First-principles data

r²SCAN gives CuMg4Y (space group Cmmm, #65) a V/N of 21.9 Å³/atom. r2SCAN+rVV10 predicts that BeWH4CO4 (space group F-43m, #216) has a V/N of 10.9 Å³/atom. r²SCAN gives Sc6N5F (space group C2/m, #12) a V/N of 11.5 Å³/atom. HSEsol gives NbIn17Sb6S36 (space group Pm, #6) a V/N of 22.9 Å³/atom. r2SCAN+rVV10 predicts that BaTeI (space group Immm, #71) has a V/N of 43.3 Å³/atom. r²SCAN predicts that Rh2ScSb (space group I4/mmm, #139) has a V/N of 16.4 Å³/atom. r²SCAN predicts that AlCoMn2 (space group F-43m, #216) has a V/N of 12.4 Å³/atom. r²SCAN gives Pt12Si5 (space group P4/n, #85) a V/N of 14.8 Å³/atom. r²SCAN predicts that NbNaTe2 (space group P63/mmc, #194) has a V/N of 25.5 Å³/atom. r2SCAN+rVV10 predicts that SnFe4Se9 (space group P-1, #2) has a V/N of 17.8 Å³/atom. r2SCAN+rVV10 predicts that Ca2MgCdAs2Te (space group R3m) has a V/N of 25.8 Å³/atom. HSE06 predicts that Ti3Al3La5O18 (space group P-1, #2) has a V/N of 11.6 Å³/atom. LDA gives YbBaO2 (space group R-3m, #166) a V/N of 15.7 Å³/atom. HSE06 gives Mg2Li10O7 (space group C2/m, #12) a V/N of 9.1 Å³/atom. r²SCAN predicts that Cu2K3GeP3 (space group Cmcm, #63) has a V/N of 23.1 Å³/atom. r²SCAN gives TaGaO4 (space group Cmmm, #65) a V/N of 10.9 Å³/atom.